At the DFT (PBEsol) level, the (110) surface of MoSi2-type FeAl2 (space group I4/mmm) (6.3 Å film) (remark: doubtful) shows a mean NN distance of 2.449 Å, an extent of the slab's atomic coordinates along the surface normal of 4.317 Å and a minimum distance between any two atoms of 2.411 Å.